| Formula | Symmetry | System | experiment | Method | Remark | Result |
|---|---|---|---|---|---|---|
| Sc3AlO6 | Cmc21 | temperature: 300 | - | Boltzmann equation in PBEsol | - | mean lattice thermal conductivity at 300 K by the Boltzmann equation in PBEsol 4.60 W/(m K); lattice thermal conductivity in its worst direction at 300 K by the Boltzmann equation in PBEsol 3.44 W/(m K); ratio of the best direction's lattice thermal conductivity to the worst's at 300 K by the Boltzmann equation in PBEsol 1.66; mean width of the phonons, as a share of their frequency, at 300 K by the Boltzmann equation in PBEsol 2.38 %; share of the lattice thermal conductivity that is tunnelling between modes at 300 K by the Boltzmann equation in PBEsol 17.01 % |
| tetragonal Zn2PI | I-42d, No. 122 | temperature: 300 | - | Boltzmann equation in PBEsol | - | mean lattice thermal conductivity at 300 K by the Boltzmann equation in PBEsol 1.69 W/(m K); lattice thermal conductivity in its worst direction at 300 K by the Boltzmann equation in PBEsol 1.63 W/(m K); ratio of the best direction's lattice thermal conductivity to the worst's at 300 K by the Boltzmann equation in PBEsol 1.11; mean width of the phonons, as a share of their frequency, at 300 K by the Boltzmann equation in PBEsol 3.17 %; share of the lattice thermal conductivity that is tunnelling between modes at 300 K by the Boltzmann equation in PBEsol 8.88 % |
| tetragonal BeAg2SiTe4 | I-4, No. 82 | temperature: 300 | - | Boltzmann equation in PBEsol | - | mean lattice thermal conductivity at 300 K by the Boltzmann equation in PBEsol 2.16 W/(m K); lattice thermal conductivity in its worst direction at 300 K by the Boltzmann equation in PBEsol 1.90 W/(m K); ratio of the best direction's lattice thermal conductivity to the worst's at 300 K by the Boltzmann equation in PBEsol 1.21; mean width of the phonons, as a share of their frequency, at 300 K by the Boltzmann equation in PBEsol 2.02 %; share of the lattice thermal conductivity that is tunnelling between modes at 300 K by the Boltzmann equation in PBEsol 3.40 % |
| tetragonal AlGaP2 | P-4m2, No. 115 | temperature: 300, grain: 20 | - | Boltzmann equation in PBEsol | - | mean lattice thermal conductivity at 300 K by the Boltzmann equation in PBEsol 46.14 W/(m K); lattice thermal conductivity in its worst direction at 300 K by the Boltzmann equation in PBEsol 39.60 W/(m K); ratio of the best direction's lattice thermal conductivity to the worst's at 300 K by the Boltzmann equation in PBEsol 1.25; mean width of the phonons, as a share of their frequency, at 300 K by the Boltzmann equation in PBEsol 0.59 %; share of the lattice thermal conductivity that is tunnelling between modes at 300 K by the Boltzmann equation in PBEsol 0.14 %; mean lattice thermal conductivity in grains of 20 nm at 300 K by the Boltzmann equation in PBEsol 6.77 W/(m K) |
| Al2MgO4 spinel | - | temperature: 300 | thermal conductivity 15 W/(m K) (ceramic) | Boltzmann equation in PBEsol | - | mean lattice thermal conductivity at 300 K by the Boltzmann equation in PBEsol 33.25 W/(m K); lattice thermal conductivity in its worst direction at 300 K by the Boltzmann equation in PBEsol 33.25 W/(m K); ratio of the best direction's lattice thermal conductivity to the worst's at 300 K by the Boltzmann equation in PBEsol 1.00; mean width of the phonons, as a share of their frequency, at 300 K by the Boltzmann equation in PBEsol 0.80 %; share of the lattice thermal conductivity that is tunnelling between modes at 300 K by the Boltzmann equation in PBEsol 3.52 % |
| tetragonal PtLa2BaO5 | P4/mbm, No. 127 | temperature: 300 | - | Boltzmann equation in PBEsol | - | mean lattice thermal conductivity at 300 K by the Boltzmann equation in PBEsol 2.36 W/(m K); lattice thermal conductivity in its worst direction at 300 K by the Boltzmann equation in PBEsol 2.32 W/(m K); ratio of the best direction's lattice thermal conductivity to the worst's at 300 K by the Boltzmann equation in PBEsol 1.05; mean width of the phonons, as a share of their frequency, at 300 K by the Boltzmann equation in PBEsol 3.25 %; share of the lattice thermal conductivity that is tunnelling between modes at 300 K by the Boltzmann equation in PBEsol 18.42 % |
| ZrGeO4 | I41/a | temperature: 300 | - | Boltzmann equation in PBEsol | - | mean lattice thermal conductivity at 300 K by the Boltzmann equation in PBEsol 11.37 W/(m K); lattice thermal conductivity in its worst direction at 300 K by the Boltzmann equation in PBEsol 8.44 W/(m K); ratio of the best direction's lattice thermal conductivity to the worst's at 300 K by the Boltzmann equation in PBEsol 1.52; mean width of the phonons, as a share of their frequency, at 300 K by the Boltzmann equation in PBEsol 1.30 %; share of the lattice thermal conductivity that is tunnelling between modes at 300 K by the Boltzmann equation in PBEsol 4.00 % |
| geikielite (MgTiO3) | R-3 | temperature: 300, grain: 20 | thermal conductivity 6.7 W/(m K) (ceramic, 298 K, 1.7% porosity) | Boltzmann equation in PBEsol | - | mean lattice thermal conductivity at 300 K by the Boltzmann equation in PBEsol 10.93 W/(m K); lattice thermal conductivity in its worst direction at 300 K by the Boltzmann equation in PBEsol 10.21 W/(m K); ratio of the best direction's lattice thermal conductivity to the worst's at 300 K by the Boltzmann equation in PBEsol 1.11; mean width of the phonons, as a share of their frequency, at 300 K by the Boltzmann equation in PBEsol 1.90 %; share of the lattice thermal conductivity that is tunnelling between modes at 300 K by the Boltzmann equation in PBEsol 5.00 %; mean lattice thermal conductivity in grains of 20 nm at 300 K by the Boltzmann equation in PBEsol 4.56 W/(m K) |
| Lu3Sb5O12 | I-43m | temperature: 300, grain: 20 | - | Boltzmann equation in PBEsol | - | mean lattice thermal conductivity at 300 K by the Boltzmann equation in PBEsol 1.22 W/(m K); lattice thermal conductivity in its worst direction at 300 K by the Boltzmann equation in PBEsol 1.22 W/(m K); ratio of the best direction's lattice thermal conductivity to the worst's at 300 K by the Boltzmann equation in PBEsol 1.00; mean width of the phonons, as a share of their frequency, at 300 K by the Boltzmann equation in PBEsol 5.37 %; share of the lattice thermal conductivity that is tunnelling between modes at 300 K by the Boltzmann equation in PBEsol 39.11 %; mean lattice thermal conductivity in grains of 20 nm at 300 K by the Boltzmann equation in PBEsol 0.846 W/(m K) |
| stannite Cu2CdSiTe4 | I-42m | temperature: 300 | - | Boltzmann equation in PBEsol | - | mean lattice thermal conductivity at 300 K by the Boltzmann equation in PBEsol 5.28 W/(m K); lattice thermal conductivity in its worst direction at 300 K by the Boltzmann equation in PBEsol 4.53 W/(m K); ratio of the best direction's lattice thermal conductivity to the worst's at 300 K by the Boltzmann equation in PBEsol 1.25; mean width of the phonons, as a share of their frequency, at 300 K by the Boltzmann equation in PBEsol 1.47 %; share of the lattice thermal conductivity that is tunnelling between modes at 300 K by the Boltzmann equation in PBEsol 1.67 % |
| RbSn3As3 | Pnma | temperature: 300 | - | Boltzmann equation in PBEsol | - | mean lattice thermal conductivity at 300 K by the Boltzmann equation in PBEsol 1.09 W/(m K); lattice thermal conductivity in its worst direction at 300 K by the Boltzmann equation in PBEsol 0.29 W/(m K); ratio of the best direction's lattice thermal conductivity to the worst's at 300 K by the Boltzmann equation in PBEsol 8.21; mean width of the phonons, as a share of their frequency, at 300 K by the Boltzmann equation in PBEsol 1.48 %; share of the lattice thermal conductivity that is tunnelling between modes at 300 K by the Boltzmann equation in PBEsol 8.59 % |
| orthorhombic MoYO3 | Pnma, No. 62 | temperature: 300 | - | Boltzmann equation in PBEsol | without scattering by spins | mean lattice thermal conductivity at 300 K by the Boltzmann equation in PBEsol 2.60 W/(m K); lattice thermal conductivity in its worst direction at 300 K by the Boltzmann equation in PBEsol 2.00 W/(m K); ratio of the best direction's lattice thermal conductivity to the worst's at 300 K by the Boltzmann equation in PBEsol 1.58 |